Computed values

| compound | case | functional | remark | result |
|---|---|---|---|---|
| amorphous WO3 with 4.1 OH per nm² (a model of tungsten's native oxide) | reaction O-H* + RuCpEt(CO)2 → O-Ru(C5H5)(CO)2* + C2H6 (RuCpEt(CO)2 = dicarbonyl(cyclopentadienyl)(ethyl)ruthenium), 1.46 nm² cell, gas at 10 Pa | transition-state theory on rev-vdW-DF2//r2SCAN+rVV10 | this method missed its lab check on sticking probabilities; a lower path may exist; one patch of a glass that a learned potential made | log₁₀ of the net reaction rate per surface site (s⁻¹) at 150 °C, side reactions ignored -1.2; log₁₀ of the net reaction rate per surface site (s⁻¹) at 250 °C, side reactions ignored -1.2; log₁₀ of the net reaction rate per surface site (s⁻¹) at 350 °C, side reactions ignored -1.1; log₁₀ of the net reaction rate per surface site (s⁻¹) at 450 °C, side reactions ignored -1.1 |
| reaction AlH2(acac)* → AlH2* + acac* on Al-terminated RuAl(100) | acac: acetylacetonate | harmonic transition-state theory on r2SCAN+rVV10//rev-vdW-DF2 | the same calculation in rev-vdW-DF2 missed its lab check on barriers; an earlier saddle may be higher | log10 k_f(200 °C) in s⁻¹ -3.6; log10 k_f(300 °C) in s⁻¹ -0.2; log10 k_f(400 °C) in s⁻¹ 2.1; log10(k_rev/s⁻¹) at 300 °C, per site at unit coverages 11.2; log₁₀ of the surface reaction probability per collision from the gas phase at 300 °C 0.0 |
| isolated neutral Mo–Pt atom pair | state: lowest found, ratio: interaction energy / unscreened nuclear repulsion energy | scalar-relativistic r2SCAN | not checked against measurements; lacks spin-orbit coupling, which matters here | screening function at an interatomic distance of 1.8 Å 4.59e-05; screening function at an interatomic distance of 2 Å -9.38e-05; screening function at an interatomic distance of 2.2 Å -0.000144 |
| the aqueous oxidation of the Ge-H bond of GeH(SiH3)F-H (a cluster model of SiGe) by peracetic acid | 3 further explicit waters, etchant at 1 mol/L, multistep oxidation | LC-ωPBE-D3(BJ)/SMD//B3LYP-D4 | this method missed its lab check; B3LYP-D4 and ωB97M-V disagree, so the saddle may be misplaced; ωB97M-V's barriers for Ge and SiGe are far above those from measured etch rates | maximum Gibbs energy rise from the reactants or any minimum to a later transition state at 25 °C 153.5 kJ/mol; lg(k/s⁻¹) per bond from Eyring theory at 25 °C and c(etchant) = 1 mol/L -14.1 |
| the gas-phase reaction TaF4(NEtMe) → TaF3(NEtMe) + F | - | a collision-limit estimate on r2SCAN-D4//PBE0-D3(BJ) | not checked against measurements | log₁₀ of the upper-bound high-pressure-limit rate coefficient in s⁻¹ at 200 °C -48.0; log₁₀ of the upper-bound high-pressure-limit rate coefficient in s⁻¹ at 300 °C -36.7; log₁₀ of the upper-bound high-pressure-limit rate coefficient in s⁻¹ at 400 °C -28.7 |
| isolated Cu atom on Mo(110) with a (2×1) O superstructure (1/2 ML, triply coordinated hollow sites) | - | transition-state theory on rev-vdW-DF2 with r2SCAN+rVV10's prefactor | the same calculation in r2SCAN+rVV10 missed its lab check on barriers | rate constant k_hop(25 °C) per path, second easiest direction 1.8e-10 s⁻¹; rate constant k_hop(100 °C) per path, second easiest direction 4.5e-06 s⁻¹; rate constant k_hop(250 °C) per path, second easiest direction 0.45 s⁻¹; rate constant k_hop(400 °C) per path, second easiest direction 270 s⁻¹ |
| bare TiN(100) | reaction RuO4 → RuO3* + O* at a full inhibitor layer of butanal (bound by butanal → C4H7O* + ½ H2; 5.6 per nm²), 1.78 nm² cell, gas at 10 Pa | transition-state theory on optB88-vdW//r2SCAN+rVV10 | not checked against measurements; a higher saddle may lie on the way; each molecule is taken to wait as the bound ion; from a constrained structure, not a true saddle; its electronic state is in doubt; the inhibitors move aside, over an unknown barrier; the top may be a constrained point on the way into the layer; with estimated vibrations | base-10 logarithm of the reactive sticking coefficient, 250 °C -2.6 |
| electron-impact fragmentation of TaHCl2 gas into the cation TaHCl⁺ and the atomic anion Cl⁻ | - | ωB97M-V//ωB97X-D3(BJ) | not checked against measurements | thermodynamic threshold energy at 0 K 9.15 eV |
| surface reaction CH3NH_ads → CH2NH_ads + H_ads on NiSi(111), Ni/Si termination | - | optB88-vdW//rev-vdW-DF2 | not checked against measurements | energy of reaction with all species adsorbed separately -0.40 eV |
| gaseous W(CO)4(OH2) | name: aquatetracarbonyltungsten | ωB97M-V//ωB97X-D3(BJ) | not checked against measurements; far from the other functionals | AIE 7.13 eV |
| amorphous phase of In-Ga-Zn-O with 1:1:2 cation stoichiometry | O atom (bonded to 1 In, 1 Ga and 2 Zn; to 1 In, 1 Ga and 1 Zn without the defect; 3.31 Å from the defect) at an O vacancy (charge +2; the missing O was bonded to 2 Ga and 1 Zn; nearest metals Ga at 2.1 Å, Zn at 2.4 Å, Zn at 3.1 Å, Ga at 3.2 Å and Zn at 3.5 Å) | r2SCAN meta-GGA | such values missed their lab check; a learned potential made the glass | ¹⁷O quadrupolar coupling constant C_Q 4.08 MHz; asymmetry parameter of the nuclear quadrupole interaction 0.28 |
| the gas-phase ion-pair formation e⁻ + Se(SiMe3)Cl → Se(SiMe3)⁺ + Cl⁻ + e⁻ | - | ωB97M-V//ωB97X-D3(BJ) | not checked against measurements | thermodynamic threshold energy at 0 K 7.46 eV |